When the (110) surface of Sr4Mg3Al (P4/mmm, tetragonal) (5.7 Å thick film) is calculated with HSE06 (remark: doubtful: it includes the strain energy of another functional's geometry), the surface energy is 0.48 J/m2.

We ran MACE-MPA-0+D3(BJ) (machine-learned potential) on the (100) surface of Ag2ZnSiO4 (I-4) (12.4 Å film) and found that its surface energy is 0.99 J/m2.

We ran r2SCAN+D3(BJ) on the (110) surface of Al2CS (I-42d, tetragonal) (10.6 Å thick film) (remark: doubtful: it includes the strain energy of another functional's geometry) and found that its surface energy is 1.81 J/m2.

When the (010) surface of MgSnPAs (Cc) (4.2 Å film) is calculated with SevenNet-0+D3(BJ) (machine-learned potential), the surface energy is 0.66 J/m2.

We ran LDA on the (001) surface of YCuS2 (P212121) (18.5 Å film) (remark: doubtful: it includes the strain energy of another functional's geometry) and found that its surface energy is 0.85 J/m2.

When the (111) surface of Fe3Sn (Pm-3m) (4.3 Å film) is calculated with PBEsol, the surface energy is 1.41 J/m2.

We ran HSE06 on the (100) surface of Ca2Ag (I4/mmm, tetragonal) (5.5 Å thick film) (remark: doubtful: it includes the strain energy of another functional's geometry) and found that its surface energy is 0.67 J/m2.

When the (010) surface of Ag2HgGeS3Te (Cm, monoclinic) (8.0 Å thick film) is calculated with HISS (remark: doubtful: it includes the strain energy of another functional's geometry), the surface energy is 0.24 J/m2.

When the (10-11) surface of ScCo6Ge4Si2 (P6/mmm, hexagonal) (11.2 Å thick film) is calculated with LDA (remark: doubtful: it includes the strain energy of another functional's geometry), the surface energy is 2.13 J/m2.

When the (100) surface of Ag2GeS2Te (Imm2, orthorhombic) (8.3 Å thick film) is calculated with HSE06, the surface energy is 0.24 J/m2.

We ran r2SCAN+SOC on the (11-20) surface of SrYPt2P2 (P-3m1) (4.1 Å film) (remark: doubtful: it includes the strain energy of another functional's geometry) and found that its surface energy is 1.27 J/m2.

We ran r2SCAN on the (11-20) surface of AlBN2 (R3m) (8.5 Å film) and found that its surface energy is 1.37 J/m2.

When the (110) surface of Sn2OFBr (Cmme) (10.3 Å film) is calculated with PBEsol, the surface energy is 0.23 J/m2.

When the (100) surface of CdHg3ZnTe5 (Imm2, orthorhombic) (6.8 Å thick film) is calculated with vdW-DF-cx (remark: doubtful: it includes the strain energy of another functional's geometry), the surface energy is 0.35 J/m2.

We ran r2SCAN on the (11-20) surface of YSc2S3 (P-3m1, trigonal) (5.6 Å thick film) and found that its surface energy is 1.09 J/m2.

When the (100) surface of uranium borocarbide (Cmcm, orthorhombic) (7.2 Å thick film) is calculated with PBEsol+SOC (remark: doubtful: it includes the strain energy of another functional's geometry), the surface energy is 2.94 J/m2.